Calculated properties

rMS-RPBEl predicts that the (010) face of HfIn<sub>2</sub> intermetallic (Cmmm) (6.7 Å thick) (remark: doubtful: it includes the strain energy of another functional's geometry) has a surface energy of 1.19 J/m². PET-OMat-S (machine-learned potential) predicts that the (110) face of MoMn<sub>2</sub>Al intermetallic (P4/mmm) (6.2 Å thick) has a surface energy of 2.26 J/m². HSE gives the Cs<sub>2</sub>SnBrI<sub>3</sub> (100) surface (Immm) (8.6 Å thick) (remark: doubtful: the k-mesh, or the interpolation on it, may be too coarse) a surface energy of 0.09 J/m². r²SCAN predicts that the (001) surface of YZn2Sn2 (Cmcm) (8.6 Å film) (remark: doubtful: it includes the strain energy of another functional's geometry) has a surface energy of 0.87 J/m². SevenNet-0 (machine-learned potential) gives the (110) face of Mg<sub>2</sub>YAg intermetallic (F-43m) (9.9 Å thick) a surface energy of 0.57 J/m². LDA gives the (001) surface of KSbF6 (Fm-3m) (13.6 Å film) (remark: doubtful: it includes the strain energy of another functional's geometry) a surface energy of 0.11 J/m². EAM (force field) gives the (110) surface of Ta3Ag2 (I4/mmm) (9.5 Å film) a surface energy of 1.52 J/m². MEAM (force field) predicts that the (100) face of MoPt<sub>5</sub> intermetallic (Cmmm) (7.8 Å thick) has a surface energy of 2.36 J/m². r2SCAN+D4 gives the In<sub>2</sub>Al<sub>2</sub>NP<sub>3</sub> (11-20) surface (P3m1) (7.7 Å thick) (remark: doubtful: it includes the strain energy of another functional's geometry) a surface energy of 0.83 J/m². SevenNet-0 (machine-learned potential) gives the (10-10) face of manganese aluminum silicide (MnAl<sub>6</sub>Si<sub>2</sub>) (P-62m) (5.9 Å thick) a surface energy of 0.68 J/m². HISS predicts that the (001) surface of WNiSi (Pnma) (13.9 Å film) (remark: doubtful: it includes the strain energy of another functional's geometry) has a surface energy of 3.10 J/m². GGA-PBEsol predicts that the InAl<sub>2</sub>P<sub>2</sub>As (100) surface (I-4m2) (4.0 Å thick) has a surface energy of 0.68 J/m². HSE gives the (010) surface of CuInS2 (Pna21) (15.5 Å film) a surface energy of 0.43 J/m². GGA-PBEsol predicts that the (101) face of AgCu intermetallic (P4/nmm) (8.3 Å thick) has a surface energy of 1.42 J/m². MACE-MPA-0 (machine-learned potential) predicts that the (110) surface of HfAuAg (P4/mmm) (7.5 Å film) has a surface energy of 1.13 J/m². N12 predicts that the (11-20) face of mercury zinc selenide (HgZn<sub>3</sub>Se<sub>4</sub>) (P3m1) (6.1 Å thick) (remark: doubtful: it includes the strain energy of another functional's geometry) has a surface energy of 0.18 J/m². HSE gives the (110) surface of YScIrZn (F-43m) (9.5 Å film) (remark: doubtful: it includes the strain energy of another functional's geometry) a surface energy of 1.20 J/m². GGA-PBEsol gives the (11-20) face of magnesium scandium manganese oxide (MgSc<sub>2</sub>MnO<sub>6</sub>) (R-3) (10.5 Å thick) a surface energy of 1.34 J/m². r2SCAN+SOC gives the (11-20) surface of CaZnGe (P63/mmc) (4.2 Å film) (remark: doubtful: it includes the strain energy of another functional's geometry) a surface energy of 1.05 J/m². MACE-MPA-0+D3(BJ) (machine-learned potential) predicts that the (110) face of strontium aluminum germanide (Sr<sub>3</sub>Al<sub>2</sub>Ge<sub>4</sub>) (C2/m) (11.8 Å thick) has a surface energy of 0.90 J/m². optB88-vdW gives the (101) face of Zr<sub>2</sub>Sn intermetallic (I4/mcm) (6.6 Å thick) (remark: doubtful: it includes the strain energy of another functional's geometry) a surface energy of 1.60 J/m². GGA-PBEsol gives the GaGe<sub>2</sub>Bi (110) surface (I-42d) (6.4 Å thick) a surface energy of 0.60 J/m². MACE-MPA-0 (machine-learned potential) predicts that the (10-10) surface of IrNi (R-3m) (4.6 Å film) has a surface energy of 2.32 J/m². HSE gives the (001) face of nickel germanide (Ni<sub>3</sub>Ge) (Pmmn) (8.6 Å thick) (remark: doubtful: it includes the strain energy of another functional's geometry) a surface energy of 1.64 J/m².